First-principles data

gas-phase reaction GePh4 → GePh3 + Ph by PBE0-D3(BJ) => Ge-C bond distance to the departing ligand in the reactant complex 1.944 Å, total Mayer-Wiberg bond order to the leaving ligand 0.88, relaxed force constant of the dissociating bond 267 N/m, net Bader charge on the leaving group in the reactant -0.41 e, unrelaxed electronic dissociation energy 392 kJ/mol